Ni<sub>10</sub>V<sub>2</sub>AsP (I4/mmm)
functional: HSE06
remark: doubtful: it includes the strain energy of another functional's geometry
enthalpy of mixing ΔH<sub>mix</sub> from the P4/mmm end members VNi<sub>5</sub>As and VNi<sub>5</sub>P: 0.268 meV per atom